LaNi2SnSb [P4/nmm] / r2SCAN / (ρλ)_max (worst transport axis): 20.9 ×10⁻¹⁶ Ω m²
SrPuGe [P4/nmm, tetragonal] / r2SCAN / (ρλ)_max (worst transport axis): 85.5 ×10⁻¹⁶ Ω m² / current spin polarisation P: 100 %
V$_{2}$Mo$_{13}$ [P$\bar{1}$, triclinic] / r2SCAN / (ρλ)_max (worst transport axis): 9.28 ×10⁻¹⁶ Ω m²
YMg$_{3}$Pt$_{2}$ [C2/m, monoclinic] / r2SCAN / (ρλ)_max (worst transport axis): 29.6 ×10⁻¹⁶ Ω m²
HfTaN2 [Pbcm] / r2SCAN / (ρλ)_max (worst transport axis): 62.4 ×10⁻¹⁶ Ω m²
MnPd9Ag2 [P4/mmm] / r2SCAN / (ρλ)_max (worst transport axis): 9.48 ×10⁻¹⁶ Ω m² / current spin polarisation P: 29 %
Y$_{2}$VIr$_{4}$Si$_{3}$ [P$\bar{4}$m2, tetragonal] / r2SCAN / (ρλ)_max (worst transport axis): 32.2 ×10⁻¹⁶ Ω m² / current spin polarisation P: -21 %
Mn$_{2}$P$_{3}$ [C2/m, monoclinic] / r2SCAN / (ρλ)_max (worst transport axis): 103 ×10⁻¹⁶ Ω m²
Ba2AgO [P21/c] / r2SCAN+rVV10 / (ρλ)_max (worst transport axis): 186 ×10⁻¹⁶ Ω m²
CaPd$_{2}$Sn$_{2}$ [C2/m, monoclinic] / r2SCAN / (ρλ)_max (worst transport axis): 21.6 ×10⁻¹⁶ Ω m²
NiPd$_{12}$Au$_{6}$ [R$\bar{3}$, rhombohedral] / r2SCAN / (ρλ)_max (worst transport axis): 21.0 ×10⁻¹⁶ Ω m² / current spin polarisation P: 50 %
LaPdPt$_{2}$Si$_{2}$ [P$\bar{3}$m1, trigonal] / r2SCAN / (ρλ)_max (worst transport axis): 91.2 ×10⁻¹⁶ Ω m²
BaSrGa [I4mm, tetragonal] / r2SCAN+rVV10 / (ρλ)_max (worst transport axis): 44.2 ×10⁻¹⁶ Ω m² / current spin polarisation P: 3 %
SrPt$_{3}$P [P4/nmm, tetragonal] / r2SCAN / (ρλ)_max (worst transport axis): 21.8 ×10⁻¹⁶ Ω m²
V$_{3}$PtC [Imma, orthorhombic] / r2SCAN / (ρλ)_max (worst transport axis): 27.6 ×10⁻¹⁶ Ω m²
UPu$_{2}$F$_{8}$ [C2/m, monoclinic] / r2SCAN+U / (ρλ)_max (worst transport axis): 321 ×10⁻¹⁶ Ω m² / current spin polarisation P: 100 %
Co$_{3}$Si$_{4}$ [C2/m, monoclinic] / r2SCAN / (ρλ)_max (worst transport axis): 22.3 ×10⁻¹⁶ Ω m²
ZrTiCuAu [P4mm, tetragonal] / r2SCAN / (ρλ)_max (worst transport axis): 16.7 ×10⁻¹⁶ Ω m²
HfNb$_{2}$In [P4/mmm, tetragonal] / r2SCAN / (ρλ)_max (worst transport axis): 13.7 ×10⁻¹⁶ Ω m²
La$_{2}$Rh$_{4}$PtSn$_{3}$ [P$\bar{4}$m2, tetragonal] / r2SCAN / (ρλ)_max (worst transport axis): 38.6 ×10⁻¹⁶ Ω m²
Zr$_{3}$Ni$_{8}$Zn [R3m, rhombohedral] / r2SCAN / (ρλ)_max (worst transport axis): 31.1 ×10⁻¹⁶ Ω m²
BaMgPt$_{2}$Ga [I$\bar{4}$m2, tetragonal] / r2SCAN / (ρλ)_max (worst transport axis): 19.6 ×10⁻¹⁶ Ω m²
Zr2FeP [Amm2] / r2SCAN / (ρλ)_max (worst transport axis): 39.0 ×10⁻¹⁶ Ω m²
La$_{2}$Co$_{5}$B$_{4}$ [C2/m, monoclinic] / r2SCAN / (ρλ)_max (worst transport axis): 25.7 ×10⁻¹⁶ Ω m² / current spin polarisation P: 18 %
ordered NiSb$_{0.5}$As$_{1.5}$ [Pm, monoclinic] / r2SCAN / (ρλ)_max (worst transport axis): 22.4 ×10⁻¹⁶ Ω m²
Rh$_{5}$CuIn$_{4}$ [P4/mmm, tetragonal] / r2SCAN / (ρλ)_max (worst transport axis): 32.3 ×10⁻¹⁶ Ω m²
Pt12Ga3Ge [P4/mmm] / r2SCAN / (ρλ)_max (worst transport axis): 21.9 ×10⁻¹⁶ Ω m²
FeGa$_{2}$Al$_{6}$ [P$\bar{6}$2m, hexagonal] / r2SCAN / (ρλ)_max (worst transport axis): 41.3 ×10⁻¹⁶ Ω m²
Ca$_{2}$Cu$_{3}$Zn$_{4}$Al [P$\bar{4}$m2, tetragonal] / r2SCAN / (ρλ)_max (worst transport axis): 17.1 ×10⁻¹⁶ Ω m²
Eu$_{3}$O(OH)$_{4}$ [P$\bar{3}$m1, trigonal] / r2SCAN+rVV10 / (ρλ)_max (worst transport axis): 915 ×10⁻¹⁶ Ω m² / current spin polarisation P: 76 %
Ag$_{6}$SeF$_{12}$ [R$\bar{3}$, rhombohedral] / r2SCAN / (ρλ)_max (worst transport axis): 135 ×10⁻¹⁶ Ω m² / current spin polarisation P: -100 %
SrMg$_{6}$Ni$_{6}$ [Immm, orthorhombic] / r2SCAN / (ρλ)_max (worst transport axis): 17.3 ×10⁻¹⁶ Ω m²